DFT results

We ran DFT (PBEsol) on Pb substituting for Cu in Cu2ZnBr4 (P-42m) (1 in 8) and found that its computed largest gap near E_F is 1.217 eV and its computed HOMO-LUMO energy gap ΔE_HL is 0.000 eV.
We ran HSE06 hybrid DFT on MgC2 (P42/mnm) and found that its computed largest gap near E_F is 3.791 eV and its computed HOMO-LUMO energy gap ΔE_HL is 3.791 eV.
We ran DD-r²SCANH on the neutral sulfur self-interstitial in Mg2OS (Pmmn) (32-atom simulation cell) and found that its computed largest gap near E_F is 5.171 eV and its computed HOMO-LUMO energy gap ΔE_HL is 5.171 eV.
When Cd substituting for Na (site 1 of 2) in KNa2SbCl6 (R3) (1 in 8) is calculated with DFT (PBEsol), the computed largest gap near E_F is 3.020 eV and the computed HOMO-LUMO energy gap ΔE_HL is 0.000 eV.
When LaCuZr2N4 (P21/m) is calculated with r2SCAN meta-GGA, the computed largest gap near E_F is 0.328 eV and the computed HOMO-LUMO energy gap ΔE_HL is 0.328 eV.
We ran N12 on ilmenite-type LiNbO3 and found that its computed largest gap near E_F is 4.036 eV and its computed HOMO-LUMO energy gap ΔE_HL is 4.036 eV. Experiment gives LiNbO3 (trigonal, R3c) a band gap of 4.2 eV (single crystal).
When RbEuS2O8 (C2/c) is calculated with HSE06 hybrid DFT, the computed largest gap near E_F is 3.733 eV, the computed HOMO-LUMO energy gap ΔE_HL is 2.923 eV and the largest atomic spin magnetic moment is 5.979 μ_B.
When Hf2TiO6 (P42/mnm) is calculated with HISS+SOC, the computed largest gap near E_F is 5.189 eV and the computed HOMO-LUMO energy gap ΔE_HL is 5.189 eV.
When a neutral cadmium-on-zinc antisite defect in CdZn3S3Te (R3m) (32-atom simulation cell) is calculated with r2SCAN meta-GGA, the computed largest gap near E_F is 1.434 eV and the computed HOMO-LUMO energy gap ΔE_HL is 1.434 eV.
When a neutral zinc-on-mercury antisite defect (site 2 of 2) in Cd3Hg2Zn3S8 (P3m1) (48-atom simulation cell) is calculated with DFT (PBEsol), the computed largest gap near E_F is 0.590 eV and the computed HOMO-LUMO energy gap ΔE_HL is 0.590 eV.
When yttrium at the zirconium position in ZrGeSSe3 (Cmc21) (substituted fraction x = 1/6) is calculated with HSE06+D3(BJ), the computed largest gap near E_F is 1.060 eV and the computed HOMO-LUMO energy gap ΔE_HL is 0.000 eV.
When arsenic at the germanium position (site 8 of 9) in ordered Ge0.5625Si0.4375 (Cm) (substituted fraction x = 1/18) is calculated with HSE06 hybrid DFT, the computed largest gap near E_F is 0.754 eV and the computed HOMO-LUMO energy gap ΔE_HL is 0.000 eV.
We ran DD-PBE0 on Sc2InN3 (Pmmm) and found that its computed largest gap near E_F is 1.491 eV and its computed HOMO-LUMO energy gap ΔE_HL is 1.491 eV.
We ran HSE06 hybrid DFT on a neutral Si-on-Sn antisite in SnSi4 (Cm) (30-atom cell) and found that its computed largest gap near E_F is 0.725 eV and its computed HOMO-LUMO energy gap ΔE_HL is 0.725 eV.
When a neutral phosphorus-on-aluminum antisite defect (next to 1 As and 3 P) in Ga3Al3P4As2 (Cm) (36-atom simulation cell) is calculated with HSE06 hybrid DFT, the computed largest gap near E_F is 0.749 eV and the computed HOMO-LUMO energy gap ΔE_HL is 0.749 eV.
When MgCdZn2O4 (P2/m) is calculated with vdW-DF-cx, the computed largest gap near E_F is 0.652 eV and the computed HOMO-LUMO energy gap ΔE_HL is 0.652 eV.